First-principles data

With PBEsol on r2SCAN geometries, we obtain for one impact of a neutral 50 eV Ar atom on fluorinated (-111) facet of m-HfO$_{2}$ carrying 18.3 F per nm² (incident normally, aim point 0.1 Å from the uppermost atom, F, path passing F 1.8 Å above the top at 0.08 Å and Hf at the top at 0.69 Å, slab at 0 K, at the instant the projectile feels the largest force) (remark: not checked against measurements; one trajectory, not a mean) a potential energy with respect to the substrate at rest and the projectile at infinite separation of 21.91 eV.
Calculations on one impact of a neutral 5 eV F atom on clean Si(100)-p(2×2) asymmetric-dimer surface after addition of 13.5 F/nm² (along the normal, aimed 0.1 Å from the highest Si atom, closest distance of the line 1.30 Å to F 0.8 Å above the top and 1.50 Å to F 0.6 Å above the top, with the slab at 0 K, when the force on the projectile is greatest) with RPBE on r2SCAN geometries (remark: not checked against measurements; one trajectory, not a mean) yield a potential energy with respect to the substrate at rest and the projectile at infinite separation of 1.08 eV.